HSE06 gives Ir_Hf in baddeleyite-type HfO₂ (total magnetic moment 1 μB for q = -4 and 0 μB for q = -5, metastable configuration at q = -4) (remark: it has rearranged away from the named sites; one charge is never the lowest (negative U); the host also self-traps holes; such values missed their lab check) a 0 K emission peak width (FWHM) for capture of a VBM hole by the -5 charge state of 0.48 eV.

r2SCAN predicts that Sb_N in β-Si₃N₄ (N site in a shell of 3 Si, mean radius 1.74 Å, charge states +1 and 0 with net moments of 1 μB and 0 μB respectively) (remark: it has rearranged away from the named sites; one charge is never the lowest (negative U); such values missed their lab check) has a full width at half maximum of the emission band at 0 K for electron capture at charge +1 of 0.56 eV.

DD-r²SCAN predicts that Tiᵢ in 4H-SiC (μ_tot(q = +2) = 2 μB, μ_tot(q = +1) = 3 μB) (remark: such values missed their lab check) has a full width at half maximum of the emission band at 0 K for electron capture at charge +2 of 0.37 eV and a 0 K emission peak width (FWHM) for capture of a VBM hole by the +1 charge state of 0.40 eV.

HISS predicts that Tiᵢ in diamond cubic Si (space group No. 227) (μ_tot(q = +1) = 3 μB, μ_tot(q = 0) = 2 μB) (remark: this level is far from its measurements; such values missed their lab check) has a 0 K emission peak width (FWHM) for capture of a VBM hole by the 0 charge state of 0.08 eV.

HSE06 predicts that Re on Zr's site in monoclinic ZrO2 (space group P21/c) (net spin 2 μB at charge +1 and 3 μB at charge 0) (remark: a lower electronic state was found; the host also self-traps holes; such values missed their lab check) has a 0 K emission peak width (FWHM) for capture of a VBM hole by the 0 charge state of 0.45 eV.

HSE06 predicts that Pt_Si in zinc-blende Si₀.₅Ge₀.₅ (space group No. 216) (ordered compound, not a random alloy, M_tot(q = -1) = 1 μB, M_tot(q = -2) = 0 μB) (remark: the same atoms are lower as another defect; the spin is unsure; such values missed their lab check) has a 0 K emission peak width (FWHM) for capture of a VBM hole by the -2 charge state of 0.11 eV.

r2SCAN predicts that N_Ga in wurtzite GaN (space group No. 186) (μ_tot(q = +1) = 1 μB, μ_tot(q = 0) = 0 μB) (remark: such values missed their lab check) has a 0 K emission peak width (FWHM) for capture of a VBM hole by the 0 charge state of 0.40 eV.

HSE06 predicts that a vacancy of O in Si2N2O (space group Cmc21) (net spin 0 μB at charge 0 and 1 μB at charge -1) (remark: such values missed their lab check) has a 0 K emission peak width (FWHM) for capture of a VBM hole by the -1 charge state of 0.67 eV.

r2SCAN predicts that Hᵢ in w-AlN (μ_tot(q = 0) = 1 μB, μ_tot(q = -1) = 0 μB) (remark: one charge is never the lowest (negative U); such values missed their lab check) has a full width at half maximum of the emission band at 0 K for electron capture at charge 0 of 0.73 eV and a 0 K emission peak width (FWHM) for capture of a VBM hole by the -1 charge state of 0.59 eV.

HISS gives Te_O in beta-Ga₂O₃ (space group No. 12) (oxygen site having 3 gallium neighbours, mean distance 1.91 Å, excess of spin-up over spin-down worth 0 μB at charge +6 and 1 μB at charge +5, charge +6 relaxed to a metastable form) (remark: it has rearranged away from the named sites; the same atoms are lower as another defect; one charge is never the lowest (negative U); an unsure charge correction; such values missed their lab check) a full width at half maximum of the emission band at 0 K for electron capture at charge +6 of 0.53 eV.